Calculated properties

Task: estimate the r²SCAN result for Au1 Pd8 (space group I4/mmm, tetragonal).
Answer: unit-cell edge length a 8.337 Å and lattice constant c 3.938 Å

Q: What does HSE06 give for the (11-20) surface of LaOH (space group R-3m) (6.0 Å film)?
A: The surface energy γ is 0.87 J m-2.

Q: What does r²SCAN+SOC give for a neutral palladium vacancy defect in Pd1 Si3 Ti3 V1 (space group Pm, monoclinic) (32-atom simulation cell, with respect to the elemental phases)?
A: The formation enthalpy is 1.74 eV.

Q: What does HSE06 give for inverse Heusler Mn<sub>2</sub>CoAl (remark: doubtful)?
A: The largest single-site spin moment (m<sub>max</sub>) is 3.722 Bohr magnetons.

Q: What does vdW-DF-cx give for Ru1 Ti4 (space group R-3m, rhombohedral)?
A: The density of states within about 0.2 eV of the Fermi energy is 1.044 states/eV per atom.

Task: estimate the r²SCAN result for the (100) surface of In3Al2AsSb4 (space group C2) (14.9 Å film).
Answer: computed E<sub>gap</sub> 0.92 eV

Task: estimate the HSE06 result for a cobalt-for-indium substitution in pyrochlore In<sub>2</sub>Si<sub>2</sub>O<sub>7</sub> (1 out of 8) (remark: doubtful).
Answer: computed maximum gap around the Fermi energy 1.672 eV

Task: estimate the MN12-L result for Cu1 H2 Rb1 (space group Fd-3m, cubic).
Answer: m<sub>h</sub>* (harmonic average over directions) 0.813 m_0

Task: estimate the mBEEF result for neutral oxygen in an interstitial position in Rh5 Ru4 (space group I4/mmm, tetragonal) (Rh-rich limit, 27-atom supercell) (remark: doubtful: it includes the strain energy of another functional's geometry).
Answer: formation enthalpy 1.49 eV

Q: What does PET-OMat-S (machine-learned potential) give for a neutral molybdenum vacancy defect in Mo1 Ta3 W2 (space group Pm, monoclinic) (36-atom simulation cell, with respect to the elemental phases)?
A: The formation enthalpy is 3.91 eV.

Q: What does SevenNet-0 (machine-learned potential) give for the Ir5 Mg1 Sc6(001) surface (space group Immm, orthorhombic) (thickness t = 13.7 Å)?
A: The surface energy γ is 1.35 J m-2.

Q: What does PBEsol give for a cadmium-for-bismuth substitution in Ba1 Bi2 Pd4 (space group P4<sub>2</sub>/mnm, tetragonal) (1 out of 8)?
A: The density of states within about 0.4 eV of the Fermi energy is 0.546 states/eV per atom.

Task: estimate the PBEsol result for Fe1 Nb2 V3 (space group P6<sub>3</sub>/mmc, hexagonal).
Answer: unit-cell edge length a 4.952 Å and lattice constant c 7.998 Å

Task: estimate the rVV10 result for a neutral selenium vacancy defect (next to 1 Ti and 2 Zr) in Se10 Sn2 Ti1 Zr2 (space group C2/m, monoclinic) (cell size N<sub>atoms</sub> = 30).
Answer: density of states within about 0.4 eV of the Fermi energy 0.339 states/eV per atom

Task: estimate the AM05 result for neutral antisite calcium on the yttrium sublattice in Ba2 Ca1 Te4 Y1 (space group P2/m, monoclinic) (cell size N<sub>atoms</sub> = 32).
Answer: density of states within about 0.4 eV of the Fermi energy 0.276 states/eV per atom

Q: What does PBEsol give for Al3 Nb2 Ru1 (space group P6<sub>3</sub>/mmc, hexagonal)?
A: The formation energy is -0.46 eV/atom.

Task: estimate the HISS+SOC result for Hg3 S2 Se4 Zn3 (space group P3m1, trigonal).
Answer: computed maximum gap around the Fermi energy 0.866 eV and computed energy separation between the highest filled and lowest empty states 0.866 eV

Q: What does r²SCAN give for the Mo2 Rh1 V3(101) surface (space group P4/mmm, tetragonal) (thickness t = 8.6 Å)?
A: The computed E<sub>gap</sub> is 0.00 eV.

Q: What does HSEsol give for Zr2Ta3Ge4 (space group P21/c)?
A: The computed E<sub>gap</sub> is 0.00 eV.

Q: What does LAK give for the Al1 In3 N3 P1(010) surface (space group Cm, monoclinic) (thickness t = 10.7 Å)?
A: The ionization potential (IP) is 4.64 eV.

Q: What does HSE12 give for A15 Ta<sub>3</sub>Au?
A: The density of states within about 0.4 eV of the Fermi energy is 0.793 states/eV per atom.

Q: What does r²SCAN give for the Ag1 Ca6 Ga5(100) surface (space group Cmmm, orthorhombic) (thickness t = 7.7 Å) (remark: doubtful: it includes the strain energy of another functional's geometry)?
A: The surface energy γ is 0.79 J m-2.

Q: What does HSE06 give for the Mo5 Nb1 W6(001) surface (space group Immm, orthorhombic) (thickness t = 20.1 Å) (remark: doubtful: it includes the strain energy of another functional's geometry)?
A: The surface energy γ is 3.58 J m-2.

Q: What does PBEsol+DMFT give for NbPt2 (space group Fmmm)?
A: The maximum long-time d-shell magnetic moment in the paramagnetic phase is 0.107 Bohr magnetons, the max. instantaneous d moment is 1.685 Bohr magnetons and the m*/m<sub>band</sub> is 1.075.

Q: What does HSE06 give for the orthorhombic TlO<sub>4</sub>Cl(010) surface (thickness t = 8.6 Å)?
A: The surface energy γ is 0.11 J m-2.

Q: What does HSE06 give for SrCo3Ge2 (space group P6/mmm)?
A: The density of states within about 0.4 eV of the Fermi energy is 0.354 states/eV per atom.

Q: What does LDA give for the (010) surface of Pb5S2SeTe2 (space group C2/m) (6.5 Å film) (remark: doubtful: it includes the strain energy of another functional's geometry)?
A: The surface energy γ is 0.70 J m-2.

Task: estimate the r²SCAN result for B3 Ga1 Mo3 (space group Imm2, orthorhombic).
Answer: volume 11.4 Å3/atom

Q: What does r²SCAN give for Zr5S2 (space group C2/c)?
A: The volume is 19.6 Å3/atom.

Task: estimate the PET-OMat-S (machine-learned potential) result for the Cu1 Ga3 In1(010) surface (space group P2<sub>1</sub>/m, monoclinic) (thickness t = 5.8 Å).
Answer: surface energy γ 0.54 J m-2

Task: estimate the LDA+U result for Au1 Co1 Na2 O4 (space group Amm2, orthorhombic) (remark: not the ground state).
Answer: largest single-site spin moment (m<sub>max</sub>) 1.678 Bohr magnetons

Q: What does PBEsol give for Ge3 Pu1 (space group Pm-3m, cubic) (remark: not the ground state)?
A: The density of states within about 0.4 eV of the Fermi energy is 1.473 states/eV per atom, the spin polarization near the Fermi level is 59.88 % and the largest single-site spin moment (m<sub>max</sub>) is 4.562 Bohr magnetons.